Computed values

Crystal	Symmetry	Method	X-ray linear dichroism (XLD) at the fluorine K edge [Mb]	BSE core-exciton binding energy of the first F K-edge peak [eV]
CsSO3F	P21/c	BSE on r2SCAN	5.71	4.9
NaCa2PrF8	I4/mmm	BSE on r2SCAN	0.20	2.8
CaPtF6	R-3	BSE on r2SCAN	0.16	4.6
melilite-type Na2LiBe2F7	-	BSE on r2SCAN	0.55	1.2
ordered Cs0.5Na0.5F	Cmcm	BSE on r2SCAN	1.71	1.1
Pb2(SO4)F2	C2/c	BSE on r2SCAN	0.69	0.8
CsMgPdF5	Imma	BSE on r2SCAN	1.90	3.8
Rb2PdF6	Fm-3m	BSE on r2SCAN	0.00	4.7